FeCu3Zn4 (P4/mmm, #123) / r2SCAN / elastic modulus c11: 220 GPa / elastic modulus c12: 59.8 GPa / elastic modulus c13: 123 GPa / elastic modulus c33: 156 GPa / elastic modulus c44: 88.5 GPa / elastic modulus c66: 22.1 GPa
Np2PH2Se (P-3m1) / r2SCAN / Fermi-level density of states g(E_F) in the presence of SOC: 0.45 per eV per atom